Calculations on TiMnRhSn (space group F-43m) (constrained to the TiMnCoSn lattice) with DFT (PBEsol) (remark: doubtful: the gap is so narrow that the bands may be crossed or inverted) yield a calculated lowest direct bandgap of 0.049 eV. With DFT-LDA, we obtain for Ca₂CuAuZn₄Sn₂ (space group Amm2) an electronic DOS in a window of about ±0.4 eV centered on the Fermi energy of 0.409 states/eV per atom. With HSE06 hybrid DFT, we obtain for Rb₂TlInO₄ (space group P2/m) ((010)-plane biaxial strain: -1%) a calculated band-gap energy of 2.49 eV. With SOGGA11, we obtain for ScAlF6 (space group Fm-3m) (remark: doubtful) an orientationally averaged effective hole mass (harmonic average) of 3.688 m₀.